AuAlTeO6 (C2/m, no. 12), nonmagnetic calculation / r2SCAN / formation enthalpy -1.3 eV atom⁻¹
CsFe12Si16O48 (P2) / r²SCAN+U+rVV10 / K0 57 GPa
Ti3C (Fddd, no. 70) / r2SCAN / V/N 15 Å^3/atom
V2CN (P63/mmc) / r2SCAN / V/N 9 Å^3/atom
Cu2FeGaRh2O7 (R3m, no. 160) / r²SCAN+U / net magnetisation per magnetic atom with non-collinear spins allowed 0.00 Bohr magnetons
MoMnC (P21/c, no. 14) / r2SCAN / theoretical density 7.75 g/cm3 / formation energy ΔEcp relative to the most competing phases 15 meV/atom / atomization energy per atom 5.59 eV atom⁻¹ / electronic DOS g(EF) 0.40 per eV per atom
Ni2O3 (R-3c) / r²SCAN+U / formation enthalpy -0.9 eV atom⁻¹ [measured: Ni2O3 (phase not stated): formation enthalpy -489.5 kJ/mol]
ZrNb2O7 (Ima2, no. 46) / r²SCAN+rVV10 / theoretical Eg (direct) 3.05 eV